Calculated properties

Pd(0001) (R$\bar{3}$m, #166), 20.4 Å thick by HSEsol -> calculated band-gap energy 0.00 eV [expt.: bulk Pd (phase not stated): band gap 0 eV (a metal, no gap)]
Ga$_4$BAs$_3$Sb$_2$(11$\bar{2}$0) (R3m, #160), 8.0 Å thick by r2SCAN+SOC -> E$_{surf}$ 0.61 J/m²
YSbO$_3$ (R3m, #160) by MACE-MPA-0+D3(BJ) (machine-learned potential) -> K$_0$ 73 GPa
inverse spinel CuGa$_2$O$_4$ (Imma, #74) by HSE -> calculated widest DOS gap near the Fermi level E$_F$ 3.062 eV, calculated occupied-unoccupied gap 3.062 eV, maximum spin magnetic moment on a single atom 0.767 μ_B [expt.: CuGa2O4 (amorphous): optical gap 3.59 eV (film, as-deposited by RF sputtering, not crystallized, Tauc plot)]
LaNiAu$_2$(001) (Cmcm, #63), 3.7 Å thick by r2SCAN+rVV10 (remark: doubtful) -> work function φ 4.74 eV
YRh$_2$Zn$_4$(100) (P4$_2$/mnm, #136), 11.0 Å thick by BEEF-vdW -> calculated band-gap energy 0.00 eV
Mn$_3$Ge(10$\bar{1}$1) (P6$_3$/mmc, #194), 12.0 Å thick by GGA-PBEsol (remark: doubtful) -> electronic DOS in a window of about ±0.2 eV centered on the Fermi energy 1.010 states/eV per atom, DOS spin polarization near E$_F$ 7.72 %, maximum spin magnetic moment on a single atom 2.656 μ_B
SrAuZn2Ga (Fmm2) by HISS -> electronic DOS in a window of about ±0.4 eV centered on the Fermi energy 0.375 states/eV per atom
MnPt$_3$Sb$_8$ (R$\bar{3}$, #148) by GAM (remark: not the ground state; doubtful: it includes the strain energy of another functional's geometry) -> formation enthalpy -0.07 eV atom⁻¹
TiRuRhZn(110) (F$\bar{4}$3m, #216), 6.4 Å thick by GGA-PBEsol -> calculated band-gap energy 0.00 eV
SnSb$_2$Te$_4$ (R$\bar{3}$m, #166), germanium replacing tellurium (GeTe) (3-fold site), 1 of 16 replaced by HSE (remark: doubtful: it includes the strain energy of another functional's geometry) -> substitution energy E$_{sub}$ 1.32 eV
Rb$_3$PoH (R$\bar{3}$m, #166), iodine replacing polonium (IPo), 1 of 7 replaced by GGA-PBEsol -> calculated widest DOS gap near the Fermi level E$_F$ 2.096 eV, calculated occupied-unoccupied gap 0.000 eV
CoPTe (Pca21), (010) surface, 11.6 Å film by r²SCAN -> E$_{surf}$ 0.62 J/m²
ScNi$_2$Al$_3$ (P6$_3$/mmc, #194), gold replacing nickel (AuNi), 1 of 16 replaced by LDA -> electronic DOS in a window of about ±0.4 eV centered on the Fermi energy 0.447 states/eV per atom
MgPt$_5$As (P4/mmm, #123), silver replacing magnesium (AgMg), 1 of 4 replaced by OFR2 -> electronic DOS in a window of about ±0.4 eV centered on the Fermi energy 0.520 states/eV per atom
Ca$_3$In$_{12}$Sn (P4/mmm, #123) by GGA-PBEsol -> electronic DOS in a window of about ±0.4 eV centered on the Fermi energy 0.481 states/eV per atom
CaNi2SiAs (I4mm), neutral As interstitial, 25-atom cell, from the pure elements by LDA (remark: doubtful: it includes the strain energy of another functional's geometry) -> defect formation enthalpy ΔH$_f$ 2.51 eV
Ir2Cu3Al5 (C2/m) by LDA -> electronic DOS in a window of about ±0.4 eV centered on the Fermi energy 0.307 states/eV per atom
TaNbW$_4$ (P$\bar{3}$m1, #164) by r2SCAN+D3(BJ) -> formation enthalpy -0.07 eV atom⁻¹
Pt5In2 (Cccm), neutral O interstitial, 28-atom cell, Pt-rich by HSE (remark: doubtful: it includes the strain energy of another functional's geometry) -> defect formation enthalpy ΔH$_f$ 0.21 eV
Ni$_8$AgCu$_4$Sn$_3$ (Pmmm, #47), cadmium replacing tin (CdSn) (site 1 of 2), 1 of 6 replaced by r2SCAN+rVV10 -> substitution energy E$_{sub}$ 0.89 eV
LiSrP (Pnma, #62) by WC -> electron effective mass 0.48 mₑ
ScIn$_3$GaN$_5$(11$\bar{2}$0) (R3m, #160), 5.2 Å thick by GGA-PBEsol -> ionization energy 4.78 eV
TiTa$_3$Co$_8$ (P$\bar{4}$m2, #115) by GGA-PBEsol -> electronic DOS in a window of about ±0.4 eV centered on the Fermi energy 1.398 states/eV per atom, DOS spin polarization near E$_F$ -11.26 %, maximum spin magnetic moment on a single atom 0.348 μ_B